Computed values

When the (110) surface of ScFe2 [Fd-3m] (ending in ScFe over Fe) is calculated with DFT-r2SCAN, the work function is 3.5 eV.
We ran DFT-HSE06 on a vacant H site (Va_H) in C₁₄H₁₃N₅O₅ [P1̄] (site 2i at 0.32 0.48 0.48) and found that its transition level above valence band (+1/0) is 0.98 eV, its transition level below conduction band (+1/0) is 1.59 eV, its transition level above valence band (0/-1) is 2.24 eV and its transition level below conduction band (0/-1) is 0.33 eV.
We ran DFT-r2SCAN on the (001) Y₅Zn₄Al surface [P4/mmm] (outermost layer Zn, subsurface Y and Al) and found that its work function is 4.2 eV.
When Mn₂CrS₆ [C2/m] is calculated with r2SCAN+rVV10, the layer net moment is 8.15 μB per formula unit, the layer thickness between outermost nuclei is 2.72 Å, the layer spacing in the crystal is 5.64 Å and the shortest contact between layers is 3.52 Å.
When a Pb dopant on a Tl site (Pb_Tl) in LiTlNd₂Mo₄O₁₆ [C2/c] (in the growth that favours it most) is calculated with r2SCAN with HSE06 band edges (remark: further charges may be stable; Its formation energy is below zero at every Fermi level, so either the crystal takes up this defect in bulk, or a competing phase that would limit it isn't listed), the formation energy with Fermi level in mid gap is -0.82 eV.
We ran DFT-r2SCAN on a random alloy of ZrSiS0.75Se0.25 [P4/nmm] and found that its volume is 17 Å³ per atom.
We ran DFT-HSE06 on the (110) strontium magnesium fluoride surface [Cmc2₁] (outermost layer F, subsurface Sr, from the bulk band edges) and found that its ionization potential is 8.9 eV.
When the (100) surface of Ba3TiO5 [I4/mcm] (ending in Ba over 2 O, from the bulk band edges) is calculated with DFT-HSE06, the electron affinity is -1.5 eV.
We ran r2SCAN with HSE06 band edges on a vacant Se site (Va_Se) in Cu₂CdSnSe₂S₂ [C2] (in the growth that favours it most) (remark: further charges may be stable) and found that its formation energy with Fermi level in mid gap is 1.07 eV.
We ran r2SCAN+rVV10 on the (210) face of galena (lead sulfide) [Fm3̄m] (outermost layer a half layer of PbS, subsurface PbS, from the bulk band edges) and found that its ionization potential is 4.4 eV. Experiment gives PbS (Fm-3m) an ionisation energy of 5 eV (photoemission threshold).
We ran r2SCAN+U on the (110) surface of Ag2NiGaF7 [Imma] (ending in half a plane of F over F and F) and found that its mean surface energy is 0.66 J/m², its filled surface states above valence top is 0.43 eV and its mean tensile surface stress averaged over directions is 0.9 N/m.
We ran r2SCAN+U on a neutral vacant O site (Va_O) in TaMo₂O₈ [Cm] (site 2a at 0.67 0 0.46, O-rich) and found that its change of net moment is 2 μB.
We ran r2SCAN+rVV10 on the (111) surface of BaS3 [P21212] (ending in S over Ba, from the bulk band edges) and found that its electron affinity is 3.5 eV.
We ran r2SCAN+rVV10 with HSE06 band edges on a S dopant on an O site (S_O) in C₁₈H₁₂Lu₂O₁₄ [P1̄] (site 2i at 0.25 0.99 0.61) and found that its unpaired electrons (charge +1) is 1 and its unpaired electrons (charge 0) is 0.00.
When Cl on O's site in Mg2TiO4 [P4122] (site 8d at 0.03 0.26 0.75) is calculated with r2SCAN with HSE06 band edges (remark: further charges may be stable), the unpaired electrons (charge +1) is 0.00 and the unpaired electrons (charge 0) is 1.
We ran r2SCAN with HSE06 band edges on the As interstitial (Asᵢ) in α-silicon nitride (remark: further charges may be stable) and found that its transition level above valence band (+3/+2) is 0.81 eV, its transition level below conduction band (+3/+2) is 5.32 eV, its transition level above valence band (+2/+1) is 2.13 eV, its transition level below conduction band (+2/+1) is 4.01 eV, its transition level above valence band (+1/0) is 2.73 eV and its transition level below conduction band (+1/0) is 3.40 eV.
We ran DFT-HSE06 on the (001) C₈H₄O₄Sn surface [C2] (outermost layer H, subsurface H and C, from the bulk band edges) and found that its electron affinity is 2.2 eV.
We ran r2SCAN+rVV10 on Cr₃TiTe₈ [R3̄m] and found that its magnetisation is 0.27 T and its spin polarisation at Fermi level is 32 %.
When the (101) surface of Ag2CdSiTe2Se2 [Fmm2] (ending in 2 Te over Se, from the bulk band edges) is calculated with DFT-HSE06, the ionization potential is 5.5 eV.
We ran DFT-HSE06 on the (001) Na₂S₂O₆·2H₂O surface [Pnma] (outermost layer 2 H, subsurface O, from the bulk band edges) and found that its electron affinity is 0.9 eV.
When the (130) Ti₃WIr₂ surface [Cmmm] (outermost layer WIr₂, subsurface 3 Ti) is calculated with DFT-r2SCAN, the work function is 4.3 eV.
When the (10-3) surface of YTa3N6 [P21/m] (ending in N over N and N, from the bulk band edges) is calculated with DFT-HSE06, the ionization potential is 6.0 eV.
We ran DFT-HSE06 on interstitial P (Pᵢ) in Ca₃AlP₃ [Pnma] (remark: further charges may be stable) and found that its transition level above valence band (+3/+2) is 0.32 eV, its transition level below conduction band (+3/+2) is 1.24 eV, its transition level above valence band (+2/+1) is 0.35 eV, its transition level below conduction band (+2/+1) is 1.21 eV, its transition level above valence band (+1/0) is 0.82 eV and its transition level below conduction band (+1/0) is 0.74 eV.
We ran DFT-r2SCAN on Al2Ti7O15 [C2/m] and found that its computed band gap is 0.0 eV.